DFT results

According to r2SCAN+rVV10, Li3NpTe8Y3 (R-3m) has an enthalpy of formation of -1.43 eV atom⁻¹.
According to r2SCAN shifted to the HSE06 gap, CsRb2PtO4 (Immm) has a theoretical absorption threshold measured from the band-gap energy of 0.07 eV, a photon energy at which the direct absorption coefficient reaches 10 μm⁻¹ of 2.42 eV, a linear absorption coefficient (direct transitions, 589 nm) of 0.00 per μm and a photovoltaic efficiency limit of a 0.5 μm film from direct optical transitions of 12.4 %.
According to DFT-r2SCAN, BeBiF5 (C2/c) has an electron effective mass mn* (density of states) of 2.8 m₀, a conduction-band effective DOS at 300 K of 1.2e+20 cm^-3, a splitting between the lowest and second-lowest conduction bands of 0.86 eV, a mh of 0.93 m₀, a hole DOS effective mass of 2.5 m₀ and a valence band effective density of states Nv at 300 K of 9.7e+19 cm^-3.
At the DFT-r2SCAN level, AuCaGa4 (Cmcm) shows a C_abs/V of a small sphere in water (400–700 nm) of 11 μm²/μm³ and a C_abs/V of a small sphere in water (700–1350 nm) of 3.1 μm²/μm³.
According to DFT-r2SCAN, CCoCuSc2 (P4/mmm) (remark: metallic, and in good metals electrons carry most of the heat) has a B/G of 1.71, a longitudinal wave velocity of 6.67 km s⁻¹, a transverse wave speed cT of 3.82 km s⁻¹, a Debye sound velocity vD of 4.24 km s⁻¹, a TD of 516 K and a minimum lattice thermal conductivity κ_min of 1.3 W/mK.
According to DFT-HSE06, CuS3SrY (Pnma) has a theoretical minimum direct band gap of 2.24 eV and a theoretical band gap with SOC of 2.24 eV.
At the r2SCAN+rVV10 level, HRbTe (Amm2) shows a hole mass along the a-axis of 0.62 m₀, an effective hole mass along the crystallographic c axis of 3.3 m₀ and an effective hole mass parallel to b of 3.4 m₀.
At the DFT-r2SCAN level, CuGa3Ge2Sc3 (P-62m) shows a free-carrier plasma frequency of 3.67 eV, an RMS Fermi velocity of 4.82 ×10⁵ m/s, a product of resistivity and mean free path of 18.1 ×10⁻¹⁶ Ω m², an ωp,min of 3.30 eV, a maximum plasma frequency of 3.84 eV and a ρλ along the most favorable axis of 16.5 ×10⁻¹⁶ Ω m².